- Ag2CdGeCl6 in R3: PBEsol C13 41.82 GPa, C33 53.86 GPa, C44 9.97 GPa, Poisson's ratio (Voigt–Reuss–Hill average) 0.411, longitudinal wave speed cL in a polycrystal 3.734 km/s, polycrystalline transverse sound velocity 1.453 km/s
- CsRbCd2As2 in P-3m1: HSE06 calculated band gap Eg 0.45 eV
- AlBP2 in P-4m2, -0.5% isotropic strain within the (001) plane: r²SCAN frequency of the lowest Γ-point optical mode (negative values denote imaginary frequencies) 202.8 1/cm, isotropic average of the lattice thermal conductivity tensor at 300 K 97.59 W/mK, κ_lat ⊥ c at 300 K 103.6 W/mK, lattice thermal conductivity in the c direction at 300 K 85.61 W/mK, isotropic average of the lattice thermal conductivity tensor at 300 K in the absence of isotopic disorder 99.11 W/mK
- CsNaIn2Si2 in P4mm: r2SCAN+SOC volume 30.9 Å3/atom
- BaPdO3 in P63mc: vdW-DF-C09 volume 14.5 Å3/atom
- KInH2 in Cmcm: PBEsol G_VRH 9.94 GPa, Hill-averaged Young's modulus 24.79 GPa, maximum phonon frequency at Γ (simulation cell) 1473 1/cm, Poisson's ratio (Voigt–Reuss–Hill average) 0.248, longitudinal wave speed cL in a polycrystal 3.095 km/s, polycrystalline transverse sound velocity 1.792 km/s
- InAl2NAs2 in Imm2: HSE06 calculated direct gap Eg,dir 0.849 eV
- Rb2AuCuSe2 in C2/m, -1% uniaxial strain along [001]: r²SCAN volume 34.2 Å3/atom